trigonal Sn₅C₃Ge₂ [P3m1, trigonal] was studied in PBEsol, where its volume equals 20.4 Å³/atom. Mg2Ga2Te2Se3 [P-3m1] was studied in PBEsol+D3(BJ), where its volume equals 24.2 Å³/atom. Within SCAN+rVV10, cubic TiRuFeGe [F4̄3m, cubic] is found to have a volume of 12.8 Å³/atom. orthorhombic Pt₃Ag₅ [Cmmm, orthorhombic] was studied in r2SCAN-L, where its formation energy equals -0.01 eV/atom. Within evGW@r2SCAN, tetragonal Mg₂AgAlTe₄ [I4̄2m, tetragonal] (-0.5% isotropic strain within the (100) plane) is found to have a computed smallest direct gap of 3.304 eV. Within HSE12, monoclinic ScO₂ [C2/m, monoclinic] (+2.4% (001) biaxial strain, out-of-plane dimension fixed) (remark: doubtful: the k-points may have missed a band edge, or a crossing of bands) is found to have a mean electron effective mass of 1.36 m_e. Within rVV10, C3H5AuClN [P21/m] is found to have a formation energy of -0.16 eV/atom. monoclinic Sc₆TeSSe [Cm, monoclinic] was studied in r2SCAN (remark: doubtful: the average over energy may be far from the value at the Fermi level itself, and can even change the other way), where its density of states within about 0.2 eV of the Fermi level equals 0.739 states/eV per atom.